First-principles data

We ran r²SCAN on r²SCAN+rVV10 geometries on a Cl atom (in Cl3Si; bonded to Si, and to 2 Mo of the surface) of the adsorbed product of the step SiCl4 → SiCl3* + Cl* on bare Mo(110) slab (adsorbed at a surface density of 0.89 × 10¹⁴ per cm²) (remark: the product may have lower forms) and found that its Bader charge of Cl (ground state) is -0.69 e, its Bader charge of Cl (with the core hole, counting its charge) is -0.12 e and its adsorbate's gain of Bader electrons with the core hole (which overstates the charge transfer) is 0.63.

When a Sc_{Zr} center in rock-salt ZrN (Fm-3m, No. 225) is calculated with GGA-PBEsol (remark: not checked against measurements), the relaxation volume is -1.4 Å³, the slope of the formation energy with tensile biaxial strain in the (001) plane is 37 meV/% and the slope of the formation energy with tensile strain under uniaxial stress along [100] is 15 meV/%.

We ran PBEsol ΔSCF on r²SCAN+rVV10 geometries on a C atom (in C5H5; bonded to H and 2 C, and to Si of the surface) of reacted MgCp2 (split into C5H5Mg (on O) and C5H5 (on Si)) on dried amorphous SiO2, with strained, exposed Si and 1.4 free OH per nm² (coverage 0.69 per nm²) (remark: its lab check passed, but had no case like this; one small patch, and a learned potential made the glass; the surface is metastable, as it has a lower form; other products may be lower) and found that its core-level C 1s binding energy (from the vacuum level of the adsorbate-free surface, calibrated to one measured line) is 290.42 eV.

When a substrate-free layer, 1.17 nm thick, parallel to the (010) plane of NiSi (Pnma, No. 62) (slab of 7 atomic layers, ordered H adlayer (3.5 atoms/nm²) on the top surface, 300 K, transport along [100]) is calculated with r²SCAN (remark: not checked against measurements), the ballistic conductance per width is 7.55 G₀/nm, the ballistic conductance per cross-sectional area is 0.501 ×10¹⁵ S/m², the ratio to the bulk's ballistic conductance per area is 0.773, the ratio to the bulk's conductivity (at the same constant relaxation time) is 0.494 and the ratio to the clean film's ballistic conductance (along the same crystal direction) is 0.838.

When a Ga atom (in ClGa; bonded to Cl, and to 2 Ru of the surface) of reacted GaCl3 (split into ClGa (on Ru) and 2 × Cl (on Al and Ru)) on clean (110)-oriented RuAl surface (adsorbed at a surface density of 1.00 × 10¹⁴ per cm²) is calculated with r²SCAN+rVV10 (remark: other products may be lower), the bond length Ga-Cl is 2.13 Å, the shortest bond length Ga-Ru (to the surface) is 2.38 Å, the longest bond length Ga-Ru (to the surface) is 2.51 Å and the height above the adsorbate-free surface's top heavy atom is 2.0 Å.

We ran r²SCAN on ZnO (P63mc) with Ti on 2.78% of the Zn sites (1.2×10²¹ cm⁻³) (periodic array of neutral dopants, at the undoped r2SCAN lattice) (remark: not checked against measurements) and found that its change from spin-orbit coupling in the Fermi level's depth in the band (undoped host with as many electrons in rigid bands) is 0.000 eV.

When Mg (single atom) / free-standing 1L h-BN with one V_N (adsorbed from above, 71-atom sheet supercell) is calculated with r²SCAN+rVV10, the highest filled level relative to the vacuum (on the atom's side) is -3.79 eV and the lowest empty level relative to the vacuum (on the atom's side) is -2.48 eV.

We ran vdW-DF2 on SiMe3(OH) adsorbed on bare Rh(111) (intact molecule, surface coverage 1.01 nm^-2) (remark: the same calculation in r2SCAN+rVV10 missed its lab check) and found that its adsorption energy (negative if bound) is -0.65 eV.

When interstitial B (B_{i}) diffusion in RhSi (Pnma, No. 62) is calculated with r²SCAN (remark: not checked against measurements), the migration barrier for diffusion along [100] (without zero-point energy) is 0.89 eV and the migration barrier for diffusion along [100] (with zero-point energy) is 0.89 eV.

When a shorted ferroelectric capacitor with P4mm PbTiO3(001) meeting the terminal Ir plane of IrAl(001) at both interfaces (16 cation planes thick, ending in TiO2 below and PbO above, CsCl-type IrAl strained to fit the film, abrupt single-domain model, polarized toward the top interface, planes counted from the interface that the polarization points away from) is calculated with r²SCAN+rVV10 (remark: not checked against measurements; the electrode is strained by up to 8.3%), the out-of-plane polar cation-anion offset in cation plane 13 is 0.34 Å, the out-of-plane polar cation-anion offset in cation plane 14 is 0.48 Å, the out-of-plane polar cation-anion offset in cation plane 15 is 0.34 Å and the out-of-plane polar cation-anion offset in cation plane 16 is 0.49 Å.

We ran HSE06 on r²SCAN geometries on an In atom (bonded to 6 O at 2.06 to 2.29 Å) in amorphous In-Ga-Zn-O (In:Ga:Zn = 10:1:1) (defect-free, melt-quenched sample 3) (remark: such values missed their lab check, which had only other elements; a learned potential made the glass) and found that its quadrupole coupling C_Q of ¹¹⁵In is 237 MHz.

We ran HSE06 on a W_{Hf} center in monoclinic HfO2 (spin-1/2 center with charge +1 and roughly C1 symmetry) and found that its net spin on all the Hf atoms is 0.03 electrons, its net spin on all the O atoms is 0.20 electrons and its net spin on all the W atoms is 0.76 electrons.